Computed values

compound & space group & case & method & unit-cell edge length a [angstrom] & b-axis lattice constant [angstrom] & unit-cell parameter c [angstrom] & ρ [g/cm³] & mean nearest-neighbour distance [angstrom] & shortest C–neighbor distance in the first coordination shell [angstrom] \\
\hline
SnGeSi$_7$C$_3$ & Cm & -1.5% (001) biaxial strain & r2SCAN & 13.29 & 3.388 & 8.475 & 3.808 & 2.037 & 1.862 \\